DFT-r2SCAN gives Sc9Hf2Zr (space group Immm) a density of states within about 0.4 eV of the Fermi level of 1.500 states/eV per atom.